PBEsol gives Hf₂ZnN₃ (space group R3m, No. 160) a ΔEf of -1.30 eV per atom.
r2SCAN predicts that ZrNa₂TeO₆ (space group R3̄, No. 148) has a low-frequency dielectric constant of 26.2.
PBEsol gives Pd₃Mg₃GeSb₂ (space group Imm2, No. 44) (wavelength: 633, thickness: 10) a CIE 1976 colour parameter b* of 0.00, a metric chroma (C*) of 48, an integrated solar absorptance A_sol of an optically flat surface of 33 %, a visible light transmittance of a film 10 nm thick of 76 %, a spectral width of the hyperbolic region of 0.00 eV and a polarization-dependent reflectance difference (633 nm) of 3 points.
r2SCAN+rVV10 gives CuAgSb₂S₄ (space group Pmn2₁, No. 31) a V/N of 21.9 Å³/atom.
r2SCAN gives TiAg₂BaS₄ (space group I4̄2m, No. 121) a calculated energy band gap of 0.75 eV.
LDA predicts that Pd₂Ca₂Li (space group Immm, No. 71) (compare: mixture) has a volume V calculated within the local density approximation (LDA) of 19.87 Å³/atom and a formation energy in the local density approximation of -0.619 eV per atom.
PBE gives SnThB (space group P6₃/mmc, No. 194) a net spin moment of 0.00 μB/atom.
r2SCAN+rVV10 predicts that Cs2AgI (space group Fm-3m) has a calculated density of 4.66 g/cc, a formation energy with respect to competing phases of 95 meV per atom and a cohesive energy Ec of 2.35 eV per atom.
r2SCAN gives Mn₂ThB₆ (space group Immm, No. 71) a calculated energy band gap of 0.00 eV.
r2SCAN+rVV10 gives SrSbSe2F (space group P21/c) a calculated Kane energy at the minimum direct band gap of 0.04 eV.
DD-r2SCANH with spin-orbit coupling gives barium triselenide (space group P4̄2₁m, No. 113) a DD-r2SCANH minimum direct gap minus fundamental gap of 0.08 eV.
r2SCAN+rVV10 predicts that Cu₂NaS₂ (space group R3̄m, No. 166) has a net spin moment of 0.02 μB/atom.
a learned potential, which relaxed it where DFT didn't predicts that AgAuO2 (space group P21/c) has a volume of the structure optimised with an ML potential alone of 13.98 Å³/atom, a MLIP formation energy of the MLIP-relaxed structure of -0.143 eV per atom and a MLIP E_hull (MLIP-relaxed structure) of -64 meV per atom.
r2SCAN+rVV10 gives SnCaS₃ (space group R3̄, No. 148) a V/N of 23.7 Å³/atom.
r2SCAN predicts that Ti₂GaNaO₂ (space group P6̄m2, No. 187) (remark: the magnetic order is undecided) has a net spin moment of 0.24 μB/atom.
r2SCAN predicts that CaSnO3 (space group Pnma) (temperature: 300) has a lattice thermal conductivity along the most conductive direction at room temperature (BTE, r2SCAN) of 7.41 W m-1 K-1, an average LTC at room temperature excluding isotope scattering, from r2SCAN Boltzmann transport calculations of 7.17 W m-1 K-1, a four-phonon scattering fraction for heat-carrying modes at room temperature from the Boltzmann transport equation with r2SCAN of 12 % and a phonon MFP at 50% of cumulative κL at room temperature from the Boltzmann transport equation with r2SCAN of 40.7 nm.